Computed values

*SiH3Br → *SiH3 + *Br over Mo(110) was studied in rev-vdW-DF2 (remark: this method missed its lab check; it probably has a faster way to split; no saddle, as the path falls straight to the products), where its energy of the proposed path's top above the adsorbed reactant equals 0.07 eV and its energy of the proposed path's top relative to the gas-phase reactant equals -2.47 eV.
Within optB88-vdW//rev-vdW-DF2, SiCl2CH2CHCH2_ad → SiClCH2CHCH2_ad + Cl_ad on IrSi (011) (Si-terminated, axes b < a < c) (remark: the same calculation in rev-vdW-DF2 missed its lab check; no saddle was found on the path) is found to have an energy of the proposed path's top above the adsorbed reactant of 0.11 eV.
the reaction Ir(Cp)* → Ir* + (Cp)* on Ir(211) was studied in rev-vdW-DF2 (remark: this method missed its lab check; no saddle, and the path may rise further), where its energy of the proposed path's top above the adsorbed reactant equals 0.61 eV.
ScI* -> Sc* + I* on Al3Sc(111) terminated by both Al and Sc was studied in RPBE//rev-vdW-DF2 (remark: no saddle was found on the path), where its energy of the proposed path's top above the adsorbed reactant equals 0.94 eV.
decomposition of surface-bound Ru(CH3C(CH)C(CH2)CH3) to adsorbed Ru and adsorbed CH3C(CH)C(CH2)CH3 on ruthenium (10-15) was studied in r²SCAN+rVV10//rev-vdW-DF2 (remark: the same calculation in rev-vdW-DF2 missed its lab check; no saddle was found on the path), where its energy of the proposed path's top above the adsorbed reactant equals 0.80 eV.
Within optB88-vdW//rev-vdW-DF2, the reaction Mo((CH3)3CN)(N(CH3)2)* → Mo(N(CH3)2)* + (CH3)3CN* on Si-terminated Mo5Si3(110) (remark: the same calculation in rev-vdW-DF2 missed its lab check; a ligand is bound by another atom than usual; no saddle was found on the path) is found to have an energy of the proposed path's top above the adsorbed reactant of 0.33 eV.
Within rev-vdW-DF2, the surface reaction SiHBr2(a) → SiBr2(a) + H(a) on the Si termination of hexagonal MoSi2(10-11) (remark: this method missed its lab check; the surface itself rearranges; no saddle, as the path falls straight to the products; the top lies below the separated reactants or products) is found to have an energy of the proposed path's top above the adsorbed reactant of -0.02 eV.
the reaction MoN(CO)3* → MoN(CO)2* + CO* on Mo/N-terminated β-Mo2N(001) was studied in r²SCAN+rVV10//rev-vdW-DF2 (remark: the same calculation in rev-vdW-DF2 missed its lab check; no saddle, and the path may rise further), where its energy of the proposed path's top above the adsorbed reactant equals 0.47 eV.
the elementary step SiHI2* + * → SiI2* + H* on tetragonal WSi2(112) with Si termination was studied in rev-vdW-DF2 (remark: this method missed its lab check; no saddle, as the path falls straight to the products), where its energy of the proposed path's top above the adsorbed reactant equals 0.26 eV.
Within r²SCAN+rVV10//rev-vdW-DF2, the reaction Al(CH3CH(CH2)CH3)F2* → AlF2* + CH3CH(CH2)CH3* on Al/Co-terminated CoAl(110) (remark: the same calculation in rev-vdW-DF2 missed its lab check; an earlier saddle may be higher; no saddle was found on the path; the slab's lower magnetic state isn't used; the top lies below the separated reactants or products) is found to have an energy of the proposed path's top above the adsorbed reactant of -0.10 eV and an energy of the proposed path's top relative to the gas-phase reactant of -2.16 eV.
Within rev-vdW-DF2, the surface reaction Rh(C2H4)(PF3)2_ads → Rh(PF3)2_ads + C2H4_ads at the Al/Rh-terminated (110) surface of RhAl (remark: this method missed its lab check; no saddle was found on the path) is found to have an energy of the proposed path's top above the adsorbed reactant of 0.24 eV.
Within rev-vdW-DF2, the reaction Si2H6* → SiH3SiH2* + H* on Ni/Si-terminated NiSi(111) precovered with 1.9 acac per nm² (1.54 nm² cell, acac: acetylacetonate) (remark: this method missed its lab check on clean surfaces' barriers; getting through the layer probably has a higher barrier; no saddle, as the path falls straight to the products) is found to have an energy of the proposed path's top above the adsorbed reactant of 0.09 eV, an energy of the proposed path's top above the separately adsorbed products of 1.09 eV and an energy of the proposed path's top relative to the gas-phase reactant of -0.37 eV.